Simulation summary

We ran RPBE on one adsorbed tungsten atom at a step with a triangular microfacet (B type) on the (0001) surface of zirconium (remark: the same calculation in r2SCAN+rVV10 missed its lab check on metal adatoms; the adatom is metastable, as it's lower once it enters or rearranges the surface; the program warned about an electronic state; the slab's magnetism may be an artefact) and found that its energy change on adsorbing a free atom at the step's foot (negative if bound) is -6.315 eV.

When a Ga atom (with a share of the trapped electrons; neighbours O at 1.85, 1.87 and 1.90 Å; nearest metal In at 2.80 Å; 1.52 Å from the defect) at an O vacancy with one H 2.1 Å away (charge -1; as H on metal; the missing O was bonded to 2 In and 1 Ga; the metals nearest to the vacant site are Ga at 1.5 Å, In at 1.7 Å, In at 2.3 Å, Ga at 3.8 Å and In at 3.9 Å) in amorphous In-Ga-Zn-O (In:Ga:Zn = 2:1:1) is calculated with DFT (r2SCAN) (remark: a learned potential made the glass; metals trap two of the electrons, and in HSE06 such forms are almost never as stable as charge +1), the change in s-orbital occupation in the atomic sphere relative to the same atom in the defect-free structure is 0.05.

When an O atom (bonded to 2 In and 1 Ga; 3.39 Å from the defect) at interstitial H (charge -1; as H on metal; nearest metals Ga at 1.6 Å, Ga at 2.9 Å, In at 2.9 Å, In at 3.0 Å and Ga at 3.2 Å) in amorphous indium-gallium oxide (3:1 In:Ga) is calculated with LAK on r2SCAN geometries (remark: such values missed their lab check; a learned potential made the glass; usually not the lowest form at this charge), the ¹⁷O QCC (C_Q) is 3.86 MHz.

We ran HISS on the N(O)–v(Ga) pair in β-gallium sesquioxide (C2/m) (with the Ga site 4-coordinated by O (⟨d⟩ = 1.84 Å) and the O site 3-coordinated by Ga (⟨d⟩ = 1.87 Å), net spin moment 0 μ_B at q = -2, 1 μ_B at q = -3) (remark: one charge is never the lowest (negative U); a lower electronic state was found; the pair isn't bound at some charges; other motions may carry the capture; one vibration describes it poorly; the host also self-traps holes; from an extrapolated curve; such barriers missed their lab check, and real ones can be far lower) and found that its Marcus barrier for hole capture in charge state -3 is 0.00 eV.

When the W(Ga) defect in indium gallium zinc oxide (InGaZnO4) (P2/m) (Ga and Zn ordered in rows, charge +2, spin 1/2, about Cs symmetry, nucleus: In with 6 O at 2.12 to 2.29 Å, 3.69 Å from the atom with the most spin, mean of 2 alike) is calculated with hybrid DFT (HSE06) (remark: sensitive to the k-mesh; the isotropic part lacks core polarization), the smallest-magnitude principal value of the ¹¹⁵In hyperfine tensor is 35.6 MHz, the principal ¹¹⁵In hyperfine coupling constant of intermediate magnitude is 35.8 MHz and the largest-magnitude principal component of the indium-115 hyperfine interaction is 40.2 MHz.

When the Ti(i) defect in ordered GeSe0.25S0.75 (P-1) (ordered alloy) is calculated with r2SCAN+rVV10 (remark: the spin is unsure; a lower state may be missing), the N_unpaired (q = +4) is 0.0, the N_unpaired (q = +3) is 1, the N_unpaired (q = +2) is 0.0, the N_unpaired (q = 0) is 0.0, the N_unpaired (q = -1) is 1 and the N_unpaired (q = -2) is 2.

When the Mo(Ti) defect in rutile titanium(IV) oxide (P4_2/mnm) (charge +1, spin 1/2, about Cs symmetry, nucleus: Mo with 6 O at 1.79 to 2.09 Å, part of the defect and with the most spin) is calculated with PBEsol on HSE06 geometries (remark: its structure isn't quite that of the measured centre), the net spin within the atom's Voronoi cell is 0.613 electrons.

We ran hybrid DFT (HSE06) on Ru on Zr's site in monoclinic ZrO2 (P21/c) (charge +1, spin 3/2, about C1 symmetry, nucleus: O with 1 Ru at 2.04 Å and 3 Zr at 2.19 to 2.34 Å, 2.04 Å from the atom with the most spin) and found that its Fermi contact hyperfine coupling a_iso of ¹⁷O is -4.12 MHz, its A_dip(¹⁷O) (A∥ = A_iso + 2A_dip) is 2.90 MHz, its e²qQ/h for ¹⁷O is -3.47 MHz, its asymmetry parameter η is 0.08, its net spin within the atom's Voronoi cell is 0.082 electrons and its net s-electron spin within the atom's projector augmented-wave sphere is 0.002 electrons.

We ran PBEsol on r2SCAN geometries on Pt impurity in niobium subnitride (Nb2N) (P-31m) (chemical potentials bounded by the elemental phases or spontaneous vacancy formation, competing compounds not considered) (remark: not checked against measurements; a lower, disordered structure isn't counted; this route is in doubt) and found that its equilibrium Ea for interstitial diffusion from the ground-state site, Nb-rich is 4.05 eV and its equilibrium Ea for interstitial diffusion from the ground-state site, N-rich is 5.65 eV.

When the Al(Si)–Si(C) pair in 4H-carborundum (4H polytype, charge 0, spin 1/2, on the quasi-cubic site of C and the quasi-cubic site of Si, about C3v symmetry, nucleus: Si with 4 C at 1.87 to 1.92 Å, 4.73 Å from the atom with the most spin, mean of 3 alike) is calculated with PBEsol on HSE06 geometries, the net spin within the atom's Voronoi cell is 0.015 electrons.

When the C(O)–Si(Al) pair in alpha-aluminum(III) oxide (charge +1, spin 1, about C1 symmetry, nucleus: Al with 5 O at 1.83 to 2.03 Å and 1 C at 2.14 Å, 2.14 Å from the atom with the most spin) is calculated with hybrid DFT (HSE06) (remark: the isotropic part lacks core polarization), the isotropic ²⁷Al HFCC is 16.5 MHz and the ²⁷Al anisotropic hyperfine constant b (A∥ = a + 2b) is 4.07 MHz.

We ran B2GP-PLYP-D3(BJ)//ωB97X-D3(BJ) on the gas-phase dissociation BBr3(NHMe2) → BBr3 + HNMe2 (remark: not checked against measurements) and found that its dissociation energy at 0 K is 1.47 eV.

When an O atom (bonded to 2 In and 1 Ga at 1.79 to 2.13 Å) in amorphous indium-gallium oxide (2:1 In:Ga) (melt-quench model no. 3, without defects) is calculated with HSE06 on r2SCAN geometries (remark: such values missed their lab check; a learned potential made the glass), the ¹⁷O QCC (C_Q) is 5.32 MHz.

When one impact of a neutral 75 eV Ar atom on clean W(110) (impact along the surface normal, target point offset 0.1 Å from the highest W, lateral distances 0.10 Å to top W and 1.48 Å to subsurface W (2.1 Å deep), substrate temperature 0 K) is calculated with r2SCAN molecular dynamics (remark: one trajectory, not a mean), the final translational energy E_f of scattered Ar is 34.79 eV, the Ar energy retention on reflection is 46.4 %, the θf (scattered Ar, from normal) is 13 deg and the Ar scattering angle on reflection (0 = undeflected) is 167 deg.

We ran DFT (r2SCAN) on LiF (Fm-3m) (in tension along [110], other stresses relaxed) (remark: past the first instability in r2SCAN) and found that its ε_trans along [001] at ε_axial = +15% is -4.5 %, its ε_trans along [001] at ε_axial = +17.5% is -5.1 %, its ε_trans along [001] at ε_axial = +20% is -5.8 %, its ε_trans along [001] at ε_axial = +22.5% is -6.3 %, its ε_trans along [001] at ε_axial = +25% is -6.9 % and its ε_trans along [001] at ε_axial = +27.5% is -7.4 %.

We ran PBE0-D3(BJ) on r2SCAN+rVV10 geometries on the reaction Al-N + NH3 → Al-NH2 + H-N of one molecule with one Al-N bond in Al3O3N in the amorphous state (for the bond with the lowest-lying transition state identified) (remark: barely checked against measurements; a learned potential made the glass; probably about 0.2 eV too low, to judge by coupled cluster on molecules; the search is unsure in glasses with a metal; the molecule may have easier ways to react; includes the molecule's move from another atom, where it may react more easily) and found that its activation energy relative to the molecule's lowest-energy state next to the bond is 0.07 eV.

When the N(O)–v(O) pair in rhombohedral lanthanum aluminium oxide (R-3c) (ground-state structure at each charge state q) is calculated with hybrid DFT (HSE06) (remark: its two charges lie on unlike sites or axes; not checked against measurements), the (+/0) thermodynamic transition level above the valence band edge is 3.74 eV.

We ran PBEsol ΔSCF on r2SCAN+rVV10 geometries on an O atom (in C5H7CuO2; bonded to C and Cu) of the adsorbed product of the step Cu(acac)2 → Cu(acac)* + acac* on clean Al(111) (adsorbate coverage of 0.91 per nm²) (remark: not checked against measurements; the product may have lower forms) and found that its EB(O 1s) + Φ(adsorbate-free surface) − EB(O 1s of O bonded to 2 H in gas-phase H2O) is -4.18 eV.

When vanadium(III) nitride (VN) (Fm-3m) (under uniaxial tension along [110], all other stress components relaxed) is calculated with DFT (r2SCAN) (remark: in r2SCAN the structure is unstable, or nearly so, even before it's strained), the d(V–N) of the most stretched bond at tensile strain ε = 12.5% is 2.127 angstrom, the d(V–N) of the most stretched bond at tensile strain ε = 15% is 2.149 angstrom, the d(V–N) of the most stretched bond at tensile strain ε = 17.5% is 2.174 angstrom, the d(V–N) of the most stretched bond at tensile strain ε = 20% is 2.199 angstrom, the d(V–N) of the most stretched bond at tensile strain ε = 22.5% is 2.226 angstrom and the d(V–N) of the most stretched bond at tensile strain ε = 25% is 2.254 angstrom.

When the (110) surface of NbAl3 (I4/mmm) (D022 structure, 16.3 Å slab, relaxed in the 1×1 cell, cut between atomic planes 1.35 Å apart, with Al outermost on one side and Nb and Al on the other, on the side cut with Nb and Al outermost, for the Al atom 1.30 Å below the outermost atom) is calculated with DFT (r2SCAN) (remark: r2SCAN probably overstates the clean faces' magnetism), the atomic displacement along the outward surface normal from the bulk-truncated position is 0.10 angstrom, the lateral displacement relative to the bulk-terminated position is 0.00 angstrom, the Bader charge is 0.35 e and the minimum Al-Al distance is 2.71 angstrom.

When an O atom (of a hydroxyl; neighbours Ga at 2.02 Å (which has 5 O), In at 2.17 Å (6 O), In at 2.21 Å (6 O); H at 0.994 Å; 0.99 Å from the defect) at interstitial H (charge +1; as a hydroxyl; nearest metals Ga at 2.4 Å, Ga at 2.6 Å, Ga at 2.6 Å, In at 2.6 Å and In at 2.9 Å) in amorphous In-Ga-Zn oxide (In:Ga:Zn = 3:2:1) is calculated with HSE06 on r2SCAN geometries (remark: such values missed their lab check; a learned potential made the glass), the ¹⁷O QCC (C_Q) is -4.58 MHz and the electric field gradient asymmetry parameter is 0.57.

We ran rev-vdW-DF2 on an ordered monolayer of the thiol C4H10S (R-SH → RS* + ½ H2, R = butyl) on clean Ru(10-10) (3.49 molecules/nm², 2 per cell) (remark: this kind of calculation missed its lab check) and found that its monolayer height, measured from the uncoated surface's highest atom to the molecules' highest atom with H omitted is 4.5 angstrom.

We ran r2SCAN on HSE06 geometries on Ge on C's site next to O on C's site in C (Fd-3m) (charge +1, spin 1/2, about Cs symmetry, nucleus: C with 4 C at 1.53 to 1.55 Å, 2.32 Å from the atom with the most spin, mean of 2 alike) and found that its net spin within the atom's Voronoi cell is 0.042 electrons.

We ran ωB97X-D3(BJ) on gas-phase ligand exchange between ZrHF3 and SiH4 to form ZrH2F2 and SiH3F and found that its distance between the Zr and F atoms of the reacting bond in the first reactant is 1.90 angstrom, its BO_Mayer(Zr–F) of the reacting bond in reactant 1 is 0.94, its Zr partial charge in the first reactant (Hirshfeld scheme) is 0.95 e, its length of the reacting Si–H bond in the second reactant is 1.48 angstrom, its Mayer bond order of the reacting Si-H bond in the second reactant is 0.96 and its Si Hirshfeld charge (reactant 2) is 0.29 e.

We ran DD-PBE0 on HSE06 geometries on the Pt(Si)–Li(i) pair in elemental silicon (Si) (charge 0, spin 1/2, about C1 symmetry, nucleus: Li with 9 Si at 2.44 to 2.76 Å and 1 Pt at 2.50 Å, part of the defect, 2.5 Å from the atom with the most spin) (remark: the ground state is unsure) and found that its isotropic hyperfine constant a(⁷Li) is -0.17 MHz, its dipolar HFCC A_dip of ⁷Li (A∥ = A_iso + 2A_dip) is -0.52 MHz, its CQ(⁷Li) is 0.17 MHz and its net spin within the atom's Voronoi cell is 0.015 electrons.

We ran DFT (r2SCAN) on moly disilicide (MoSi2) (P6_222) (C40 phase, pure shear stress on the (0001) plane in the [-12-10] direction) (remark: treated as a metal, though r2SCAN gives it a small gap) and found that its relative change in shear-plane spacing at 19.8% shear strain is 2.3 %, its relative change in shear-plane spacing at 20.6% shear strain is 2.6 %, its relative change in shear-plane spacing at 21% shear strain is 2.7 %, its relative change in shear-plane spacing at 21.4% shear strain is 2.9 %, its relative change in shear-plane spacing at 21.9% shear strain is 2.7 % and its relative change in shear-plane spacing at 22.8% shear strain is 2.8 %.

We ran LAK on r2SCAN geometries on an In atom (bonded to 6 O; 3.76 Å from the defect) at an O vacancy (charge +2; the missing O was bonded to 1 In and 2 Ga; nearest metals Ga at 2.1 Å, In at 2.3 Å, Ga at 3.1 Å, Ga at 3.5 Å and In at 3.6 Å) in amorphous In-Ga oxide (In:Ga = 1:5) (remark: such values missed their lab check, which had only other elements; a learned potential made the glass) and found that its C_Q(¹¹⁵In) is 364 MHz.

When an In atom (bonded to 5 O; 3.80 Å from the defect) at an O vacancy (charge +2; the missing O was bonded to 1 In and 2 Ga; nearest metals Ga at 2.4 Å, In at 2.5 Å, Ga at 2.5 Å, In at 3.1 Å and Ga at 3.6 Å) in amorphous In-Ga oxide (In:Ga = 1:2) is calculated with HSE06 on r2SCAN geometries (remark: such values missed their lab check, which had only other elements; a learned potential made the glass; includes a lasting rearrangement of the glass), the C_Q(¹¹⁵In) is -127 MHz.

We ran r2SCAN-D4/SMD//B3LYP-D4 on the formation of BF(OH)(OOH) and Si(OH)4 from Si(OH)3(OBF(OH)) and H2O2 in aqueous solution (non-ionized species at 1 mol·L⁻¹ in pure water, solvent not modeled explicitly) (remark: checked against only a few measurements) and found that its ΔG at 25 °C is 7.6 kJ mol⁻¹.

When a Ga atom (bonded to 4 O; 3.22 Å from the defect) at an O vacancy holding two H (charge 0; as two H on metals; the missing O was bonded to 3 Ga; nearest metals Ga at 1.8 Å, Ga at 2.1 Å, Ga at 2.2 Å, Zn at 3.4 Å and Ga at 3.5 Å) in amorphous gallium-zinc oxide (2:1 Ga:Zn) is calculated with HSE06 on r2SCAN geometries (remark: such values missed their lab check; a learned potential made the glass), the ⁷¹Ga C_Q is -12.9 MHz.

When an O atom (bonded to 1 In, 1 Ga and 2 Zn at 1.85 to 2.32 Å) in amorphous In-Ga-Zn oxide (In:Ga:Zn = 2:1:3) (defect-free, quenched sample 6) is calculated with DFT (r2SCAN) (remark: such values missed their lab check; a learned potential made the glass), the ¹⁷O QCC (C_Q) is 2.73 MHz and the electric field gradient asymmetry parameter is 0.60.

We ran HSE06 on r2SCAN geometries on an O atom (neighbours Zn at 1.99 Å (which has 4 O), Zn at 2.01 Å (4 O), In at 2.01 Å (3 O); 3.89 Å from the defect) at an O vacancy holding one H (charge 0; as H on metal; the missing O was bonded to 1 In and 2 Zn; nearest metals Zn at 1.6 Å, In at 2.1 Å, Zn at 2.3 Å, In at 2.9 Å and Zn at 3.4 Å) in amorphous In-Zn oxide (In:Zn = 1:1) (remark: a learned potential made the glass; this form is never the stable one in HSE06) and found that its s-channel spin population in the atom's projector augmented-wave sphere is 0.003 electrons and its spin-up minus spin-down p occupancy of the atom's PAW sphere is 0.066 electrons.